Calculated properties

Calculations on Ba3Sc2(PO4)4 (space group P21/c) with hybrid DFT (HSE06) yield a computed band-gap energy of 6.81 eV.

With r2SCAN + spin-orbit coupling, we obtain for CaFe2O4-type strontium yttrate a SOC-induced valence-band spin splitting of 0.00 meV, a linear-in-k valence-band spin-splitting parameter of 0.00 eV Å, a SOC-induced conduction-band spin splitting of 0.00 meV and a spin-splitting coefficient α for conduction electrons of 0.00 eV Å.

Calculations on Li4PbMnO6 (space group C2) with r2SCAN+U yield a Weiss temperature of -32 K.

With DFT (r2SCAN), we obtain for NaPtPb2 (space group Cmcm) an unscreened Drude plasma frequency ħω_p of 4.40 eV, an unscreened plasma energy (minimum over polarisation directions) of 4.16 eV, a lowest plasmon frequency of 12.10 eV, a Q_LSP (−ε′/ε″) at 633 nm of 0.34, an absorptance averaged over the solar spectrum in the opaque limit of 40 % and a T_lum (film thickness 10 nm) of 32 %.

With DFT (r2SCAN), we obtain for MnCo2 (space group Cmcm) a real part of the relative permittivity at 633 nm of 1.2 and an ε_2 at 633 nm of 21.

Calculations on MoCrRh2 (space group I4/mmm) with DFT (r2SCAN) yield a 11 component of the elastic stiffness tensor in Voigt notation of 305 GPa, a 12 component of the elastic stiffness tensor in Voigt notation of 186 GPa, a 13 component of the elastic stiffness tensor in Voigt notation of 169 GPa, a 33 component of the elastic stiffness tensor in Voigt notation of 410 GPa, a 44 component of the elastic stiffness tensor in Voigt notation of 159 GPa and a 66 component of the elastic stiffness tensor in Voigt notation of 175 GPa.

With r2SCAN+rVV10, we obtain for Cs3H2Br (space group P-3m1) an n-type DOS effective mass of 0.52 m_0, a 300 K effective density of conduction-band states N_C of 9.3e+18 cm⁻³, an energy separation between the two lowest conduction bands of 1.30 eV, an effective mass of a hole (m*_h) of 2.1 m_0, a density of states effective mass of holes of 4.0 m_0 and an effective density of states in the valence band at 300 K of 2e+20 cm⁻³.

With DFT (r2SCAN), we obtain for WCrB2 (space group I41md) a density of electronic states at ε_F of 0.46 per eV per atom.

With DFT (r2SCAN), we obtain for Ni3InSn2 (space group P6/mmm) a compression modulus of 125 GPa.

Calculations on LaRhPtIn (space group P-3m1) with DFT (r2SCAN) yield a plasma frequency ω_p of 3.89 eV, a square root of the mean-square Fermi velocity of 4.82 ×10⁵ m/s, a ρ·λ of 16.8 ×10⁻¹⁶ Ω m², an ω_p,min of 3.14 eV, a maximum Drude plasma frequency of 4.22 eV and a product of resistivity and electron mean free path along the most favourable axis of 14.9 ×10⁻¹⁶ Ω m².

Calculations on VRhPdAu (space group P4mm) with DFT (r2SCAN) yield an Au 5d orbital occupancy per atom of 9.7 and a centroid of the occupied Au 5d PDOS (E_F = 0) of -4.33 eV.

Calculations on Mg7Zr (space group P-6m2) with DFT (r2SCAN) yield an unscreened Drude plasma frequency ħω_p of 4.09 eV, an unscreened plasma energy (minimum over polarisation directions) of 3.90 eV, a lowest plasmon frequency of 11.66 eV, a Q_LSP (−ε′/ε″) at 633 nm of 0.69, an absorptance averaged over the solar spectrum in the opaque limit of 31 % and a T_lum (film thickness 10 nm) of 24 %.